DFT results

Compound & Symmetry & System & Method & Remark & Result \\
\hline
α-cristobalite SiO$_{2}$(101) with 4.9 Q3 silanols per nm² & - & etch step (*O)3SiF + HF(g) + H2O(g) → (*O)2SiF2 + *OH + H2O(g) (HF breaking the Si-O back bond, with H2O as the proton's relay; biaxially strained by +4%), A = 1.76 nm² per surface cell & rev-vdW-DF2//r²SCAN+rVV10 & not checked against measurements & joint adsorption energy of both molecules prior to reaction, with negative values for bound states -1.34 eV; reaction energy from the separated reactants to the separated products -0.20 eV; ΔE (separated reactants → separated products, best site) -0.40 eV; reaction energy before product desorption, relative to the separated reactants -0.81 eV; product desorption energy 0.61 eV \\
(100)-oriented Si$_{0.5}$Ge$_{0.5}$ in the 2×1 dimer reconstruction with one chemisorbed H at every dimer atom & - & Zr atom (in Cl3Zr; bonded to 3 Cl, and to Si of the surface) of the adsorbed product of the step Si-H* + ZrCl4 → Si-ZrCl3* + HCl, adsorbed at a surface density of 0.82 × 10¹⁴ per cm² & r²SCAN ΔSCF on r²SCAN+rVV10 geometries & not checked against measurements; one random arrangement of the alloy; the product may have lower forms; less sure for a transition metal in a compound & Zr 3d5/2 BE shift, initial-state part (reference: Zr bonded to 4 Cl in gas-phase ZrCl$_{4}$) -0.67 eV \\
hydroxylated monoclinic ZrO$_{2}$(001) with a bridging OH coverage of 7.5 per nm², in which 1.9 OH per nm² have been replaced by F & - & reaction OH(surface) + 1/2 F2(g) → F(surface) + 1/2 O2(g) + 1/2 H2(g), A = 1.07 nm² per surface cell & r²SCAN+rVV10 & not checked against measurements & cumulative average reaction energy up to this coverage, starting from zero -0.82 eV \\
Ru(0001) + 1/4 ML O (hcp hollows, 2×2) & - & band of the rock of CH3 bonded to In (4 modes per cell) at the reacting site after the step InMe3 → InMe2* + Me*, A$_{cell}$ = 1.0 nm² & rev-vdW-DF2 & not checked against measurements; the product may have lower forms & out-of-plane IR intensity per cell 28 km/mol \\
2H-aluminum nitride & - & defect pair of Hf substituting for Al and Hf substituting for Al ($\mathrm{Hf_{Al}}$–$\mathrm{Hf_{Al}}$), charge +1, spin 1/2, about Cs symmetry, nucleus: Al with 4 N at 1.87 to 1.91 Å, 3.08 Å from the atom with the most spin & HSE06 & the isotropic part lacks core polarization & smallest-magnitude principal component of A(²⁷Al) 0.45 MHz; principal ²⁷Al hyperfine coupling of second-largest magnitude -11.2 MHz; ²⁷Al principal hyperfine constant A$_{ii}$ (largest in magnitude) -11.3 MHz \\
hafnium carbide & Fm$\bar{3}$m & Re impurity, chemical-potential range limited by precipitation of the pure elements or by vacancies forming spontaneously, without other compounds as competing phases & optB86b-vdW on r²SCAN geometries & the same calculation in r2SCAN missed its lab check; this route is in doubt & Hf-rich equilibrium activation enthalpy of diffusion via V_Hf, with its most stable site as the zero of energy 12.52 eV; Q (V_Hf mechanism, equilibrium, C-rich, from the most stable site) 11.10 eV \\
C-doped InSb (F-43m, 9.0×10²⁰ cm⁻³, 6.25% of Sb sites substituted) & - & ordered neutral dopants, r2SCAN+rVV10 lattice parameters of the pristine host, spin-orbit coupling neglected & TASK on r²SCAN geometries & the same calculation in HSE06 missed its lab check & calculated Δ(E$_{C}$ − E$_{V}$) of the pristine host with the same density p of jellium-compensated holes 0.007 eV; blue shift of the absorption edge of the undoped host at the same hole concentration in jellium 0.629 eV; optical effective mass of the undoped host with the same number of holes in a jellium background 0.390 m_0; unscreened plasma frequency ħω_p (undoped host, same hole density, compensating jellium) 1.79 eV \\
near-interface O vacancy in SiO$_{2}$/Si(001) & - & 0.1 Å into the Si from interface 1, total charge 0, reaction: Si-Si + HCl → Si-Cl + H-Si & r²SCAN & one path at one site in one model; not checked against measurements & initial-state energy relative to the isolated neutral site and gas-phase HCl -0.11 eV; energy at the top of the minimum-energy path relative to the unreacted neutral site and isolated HCl 0.97 eV; energy change from the isolated neutral site and gaseous HCl to the final state 0.19 eV \\
hafnon (hafnium silicate) & - & defect pair of La substituting for Hf and antisite Si on the Hf sublattice ($\mathrm{La_{Hf}}$–$\mathrm{Si_{Hf}}$), -2 charge state, S = 1/2, symmetry close to C1 & PBEsol on HSE06 geometries & - & combined contribution of all hafnium atoms to the net spin magnetisation 0.01 electrons; combined contribution of all lanthanum atoms to the net spin magnetisation 0.00 electrons; combined contribution of all oxygen atoms to the net spin magnetisation 0.38 electrons; combined contribution of all silicon atoms to the net spin magnetisation 0.60 electrons \\
reaction Pt(CH3)2(CO)2(g) + 7/2 O2(g) → Pt(s) + 2 CO2(g) + 2 CO(g) + 3 H2O(g) & - & - & r²SCAN+rVV10//rev-vdW-DF2 & this method missed its lab check, putting depositions too far uphill & reaction energy (electronic) -13.60 eV; reaction free energy ΔG(T = 200 °C, p$_{i}$ = 1 bar for each gas) -14.99 eV; reaction free energy ΔG(T = 300 °C, p$_{i}$ = 1 bar for each gas) -15.28 eV; reaction free energy ΔG(T = 400 °C, p$_{i}$ = 1 bar for each gas) -15.57 eV \\
H-terminated Si(110) (one H per surface Si) after addition of 1.6 HF per nm² & - & recoil ejection of H from the surface, momentum imparted along the outward normal to H lying 0.71 Å below the uppermost atom and held to the surface by 1 H-Si bond, 1.25 nm² surface cell at 0 K & RPBE on r²SCAN geometries & the same calculation in r2SCAN missed its lab check on differences between elements' cohesive energies & rigid dissociation energy for loss of neutral H (no atoms relaxed) 3.68 eV \\
platinum adatom on free-standing single-layer 1T-ZrSe$_{2}$ & - & - & HSE06 & such sites, shapes and spins missed their lab check & atomic charge of Pt by Bader partitioning, total charge 0 -0.45 e; N_↑ − N_↓ (q = -1) 1 μB; Pt–Se bond length to the nearest neighbor (q = -1) 2.45 Å; z(Pt) − z(outer atomic plane), charge state q = -1 0.31 Å; atomic charge of Pt by Bader partitioning, total charge -1 -0.52 e; N_↑ − N_↓ (q = -2) 0.0 μB \\